Within PBE, CsScSeTe [Fmmm] is found to have a volume of 38.8 Å³/atom.
Within LDA, ordered CuIn0.5Al0.5O2 [C2/m] (uniaxial strain ε = -0.8% along [010]) is found to have a CBM effective mass of 0.53 mₑ.
Within SevenNet-l3i5+D3(BJ) (machine-learned potential), ordered Sn0.75Ge0.25O2 [Immm] ((100) biaxial strain, ε = +0.5%) is found to have a strain energy of 0.518 meV/atom and a mean in-plane stress σ∥ (positive = tensile) of 1.397 GPa.
Within r2SCAN+rVV10, ordered Mg0.5Cd0.5GeO2 [P4mm] is found to have a volume of 13.2 Å³/atom.
Within PBE, GeSi2N4 [P21/m] is found to have a shortest Ge–neighbor distance in the first coordination shell of 1.831 angstrom and a first-shell Ge bond distance (max.) of 1.866 angstrom.
Within r2SCAN+rVV10, lithium manganese(III) oxide [R3m] (remark: not the ground state) is found to have a magnetic moment per atom of 1.00 μ_B/atom.
SnTiC2 [R-3m] (-2.4% biaxial strain in the (0001) plane) was studied in revPBE, where its volume equals 11.7 Å³/atom.
Ta3VO10 [Pm] ((001) biaxial strain, ε = -0.8%) was studied in PBEsol, where its CBM effective mass equals 2.38 mₑ.
ordered Zr0.5Ti0.5Si [Pmn21] was studied in PET-OMAD-S (machine-learned potential) (remark: without LO-TO splitting), where its highest Γ-point phonon frequency equals 427 cm⁻¹.
Within PBEsol, Ge3C [P3m1] is found to have a volume of 17.2 Å³/atom.
PdAuSn8 [C222] ((100) biaxial strain, ε = +1.5%) was studied in PBE (remark: doubtful), where its DOS near EF (about ±0.2 eV) equals 0.455 states/eV per atom and its strain energy equals 2.157 meV/atom.
ordered HgS0.6Se0.4 [R3m] was studied in PBEsol+D3, where its volume equals 26.5 Å³/atom.